Q: What does scalar-relativistic r²SCAN give for an isolated pair of neutral Ne and Mn atoms (lowest electronic state found, spin-unrestricted)?
A: The expectation value of S² (0.4 Å apart) is 0.77, the expectation value of S² (0.45 Å apart) is 3.75, the expectation value of S² (0.5 Å apart) is 3.75, the expectation value of S² (0.6 Å apart) is 3.75, the expectation value of S² (0.7 Å apart) is 3.76 and the expectation value of S² (0.8 Å apart) is 3.76.

Q: What does scalar-relativistic r²SCAN give for an isolated neutral Li–Pd atom pair (most stable electronic state found within the spin-unrestricted approach)?
A: The expectation value of S² (1.4 Å apart) is 0.76, the expectation value of S² (1.5 Å apart) is 0.76, the expectation value of S² (1.6 Å apart) is 0.77 and the expectation value of S² (1.8 Å apart) is 0.77.